K4Li4STe3 [I4mm] by PBEsol -> birefringence (extraordinary less ordinary index) -0.067
AlN2Y [P3m1] by PBEsol -> elastic Debye temperature 441.1 K
hexagonal Cl3La, (0001) plane strained biaxially by -4.5%, remaining dimensions unchanged by PET-OMat-S (machine-learned potential) -> energy relative to the unstrained cell 24.54 meV/atom, mean in-plane stress, positive in tension -3.558 GPa
AgAl [P-3m1] by PBE+SOC -> mean Fermi velocity 8.603 10⁵ m/s